First-principles data

According to r2SCAN, Tl2Al2Sb2O7 [P-3m1, #164] has an electrons per atom (filled shells, Tl 6s) of 1.8, a band centre from the valence band top (filled shells, Tl 6s) of -2.72 eV, an electrons per atom (filled shells, Tl 6p) of 0.6, a band centre from the valence band top (filled shells, Tl 6p) of -2.55 eV, an electrons per atom (filled shells, Al 3p) of 0.7 and a band centre from the valence band top (filled shells, Al 3p) of -3.37 eV.
At the r2SCAN level, Pt5SiBi [P4/mmm, #123] shows a nearest neighbours (Pt–Si) of 2.45 Å and a nearest neighbours (Pt–Bi) of 2.82 Å.